Computed values

crystal  case  theory  remark  result
ordinary Si-Si bond with one extra O, near the interface of Si<sub>4</sub>O<sub>5</sub>N<sub>2</sub> with Si(001)  0.1 Å deep in a-Si<sub>4</sub>O<sub>5</sub>N<sub>2</sub>, measured from interface 2  HISS  one site in one model; a metastable level in HSE06; the same calculation in HSE06 missed its lab check  defect level (+2/+1) above E<sub>V</sub> of silicon 0.20 eV
4H-silicon carbide  pair made of a nitrogen-on-carbon substitution and a titanium-on-silicon substitution, most favourable atomic arrangement for each defect charge  DD-r2SCAN  not checked against measurements  lowest principal elastic dipole moment at charge 0 (positive sign: defect expands the lattice) -0.5 eV; middle principal value of the elastic dipole tensor P<sub>ij</sub> at q = 0 (positive = expands the crystal) 7.8 eV; largest eigenvalue of the defect force-dipole tensor at charge 0 (positive when the defect expands the lattice) 10.9 eV